| Formula | Space group | Method | Result |
|---|---|---|---|
| Zr₆In₅Ga | Immm, orthorhombic | r²SCAN | mean Zr Bader volume 18.1 Å³; mean In Bader volume 25.2 Å³; mean Ga Bader volume 22.4 Å³ |
| Pd₂Pt₄Cu | C2/m, monoclinic | r²SCAN | calculated band gap 0.0 eV |